Calculations on 2H-aluminum nitride with QSGW with the vertex yield a minimum vertical gap Eg,dir at the vertex-corrected QSGW level of 6.59 eV and a vertex-corrected QSGW band gap of 6.59 eV. Measurements on AlN (P63mc) find a band gap of 6.2 eV (2H, 300 K) and a band gap of 6.28 eV (hexagonal, 0 K).
With QSGW with the vertex, we obtain for wurtzite ZnS in P63mc a minimum vertical gap Eg,dir at the vertex-corrected QSGW level of 3.97 eV and a vertex-corrected QSGW band gap of 3.97 eV. In the lab, it shows a band gap of 3.91 eV (2H, 2 K, gap at Gamma).